Calculated properties

Mg15Ni7Al8O15 (P4/mmm)
functional: r2SCAN meta-GGA
E_f: -2.16 eV per atom

trigonal BaGeTeO6 (P312, trigonal)
functional: r2SCAN meta-GGA
net magnetization: 0.00 Bohr magnetons per atom

triclinic Pd5CoSi2 (P-1, triclinic), (111) slab
functional: r2SCAN meta-GGA
E_surf: 1.54 J m⁻²

Ru2Hg2O7 pyrochlore
functional: HSE06+D3
E_f: -0.68 eV per atom

trigonal AuNi2 (P-3, trigonal)
functional: r2SCAN meta-GGA
remark: the magnetic order is undecided
net magnetization: 0.50 Bohr magnetons per atom

Be3WN4 (P63mc)
functional: r2SCAN meta-GGA
average volume per atom: 8.9 Å³ per atom

hexagonal CdTi2ZrC2 (P6_3/mmc, hexagonal), plane: (0 0 1), along: 1 0 0
functional: r2SCAN meta-GGA
theoretical shear strength of the (001) planes in the a direction: 2.5 GPa
γ at τ_max: 6 %

hexagonal BaBe2BO3F3 (P6_3, hexagonal)
functional: r2SCAN+rVV10
E_f: -3.41 eV per atom

trigonal ordered AlGe0.75Si0.25Se (P3m1, trigonal)
functional: r2SCAN+rVV10
density: 3.86 g/cc
signed distance to the hull of all other phases (positive above): 33 meV per atom
E_coh: 4.12 eV per atom

monoclinic Fe18O27·2H2O (C2, monoclinic)
functional: r2SCAN+U+rVV10
density: 4.81 g/cc
signed distance to the hull of all other phases (positive above): 43 meV per atom

monoclinic ordered In0.6Ga0.4Sb (C2, monoclinic)
functional: r2SCAN+rVV10
density: 5.67 g/cc
signed distance to the hull of all other phases (positive above): 6 meV per atom
E_coh: 3.00 eV per atom

tetragonal Al2RhFe (I4/mmm, tetragonal), double counting: fixed, bands: r2scan, kelvin: 600
functional: r2SCAN+DMFT at 600 K with a fixed double counting
percentage of magnetic-ion-derived states at the poorer edge of the DMFT gap Eg, reported as 0 if Eg is zero or set by a wide band: 0.00 %

GaNbO2 (P21/m)
functional: r2SCAN meta-GGA
average volume per atom: 13.5 Å³ per atom

triclinic BiCu8 (P-1, triclinic)
functional: r2SCAN meta-GGA
density: 9.29 g/cc
signed distance to the hull of all other phases (positive above): 26 meV per atom
E_coh: 3.69 eV per atom
density of states at the Fermi energy: 0.31 per eV per atom

cubic MoV3O6 (Ia-3, cubic)
functional: r2SCAN+U
density: 5.26 g/cc
signed distance to the hull of all other phases (positive above): -1 meV per atom

orthorhombic SnSb2Se3S (Pnma, orthorhombic)
functional: r2SCAN+rVV10
density: 5.50 g/cc
signed distance to the hull of all other phases (positive above): 18 meV per atom
E_coh: 3.23 eV per atom

cubic CuAg3TeS (I2_13, cubic), (110) slab
functional: r2SCAN+rVV10
remark: may be polar
E_surf: 0.49 J m⁻²

monoclinic V3SeF7 (C2/c, monoclinic)
functional: r2SCAN+U
maximum atomic magnetic moment μ_max: 1.52 μ_B
magnetization: 0.00 T
E(lowest non-FM order) − E(FM): -6 meV per magnetic atom

Ag2AlBO4 (P-1)
functional: r2SCAN meta-GGA
calculated smallest direct gap: 1.59 eV

cubic Al7Co8V (Pm-3m, cubic)
functional: r2SCAN meta-GGA
density: 6.41 g/cc
signed distance to the hull of all other phases (positive above): 10 meV per atom
E_coh: 4.73 eV per atom
density of states at the Fermi energy: 0.32 per eV per atom

tetragonal Al2Fe2Mn6Nb2TaZr2 (I-4, tetragonal)
functional: r2SCAN meta-GGA
maximum atomic magnetic moment μ_max: 3.11 μ_B
magnetization: 0.00 T
Fermi-level spin polarization magnitude: 0.00 %
E(lowest non-FM order) − E(FM): -65 meV per magnetic atom

tetragonal BaSeS2 (P-42_1m, tetragonal)
functional: G0W0@r2SCAN (with r2SCAN's spin-orbit coupling added)
calculated direct QP gap (G₀W₀+SOC): 2.70 eV
calculated energy difference between the lowest direct and fundamental quasiparticle gaps (G₀W₀ including spin–orbit coupling): 0.00 eV

CrAgGe2 (P4/mmm)
functional: r2SCAN meta-GGA
remark: the magnetic order is undecided
net magnetization: 0.14 Bohr magnetons per atom

rhombohedral RuCrNi2O6 (R-3, rhombohedral)
functional: r2SCAN+U
shear elastic modulus: 110 GPa
Young modulus: 279 GPa